optB88-vdW predicts that In₂Pd (I4/mmm, tetragonal) has a volume of 21 Å³ per atom.
MACE-MPA-0+D3(BJ) (machine-learned potential) gives Ga₄SSeTe₂ (P3m1, trigonal) a K0 of 33 GPa.
LDA predicts that B₄Cr₃ (Immm, orthorhombic) has a density of electronic states g(E) within roughly 0.2 eV on either side of the Fermi level of 0.672 states/eV per atom.
Experiment gives ZnO (P63mc) a formation enthalpy of -350.46 kJ/mol, or -1.8161 eV/atom (single crystal, 298.15 K, calorimetry). MS2 gives rock-salt ZnO (Fm-3m) (remark: doubtful: it includes the strain energy of another functional's geometry) a formation energy of -1.4 eV/atom.
PET-OMat-S (machine-learned potential) gives MoRb₄S₄ (P4̄3m, cubic) a volume of 34 Å³ per atom.
PBE+D3 gives I₂Li₄PbSe₂ (P4/mmm, tetragonal) a calculated largest energy gap near the Fermi level of 0.848 eV and a calculated ε(lowest unoccupied) − ε(highest occupied) of 0.848 eV.
PBEsol gives Al₂CuRh (C2/m, monoclinic) a formation energy of -0.5 eV/atom.
LAK predicts that Bi₃Cs₁₂Sb (Pm3̄m, cubic) has a calculated energy gap of 0.6 eV.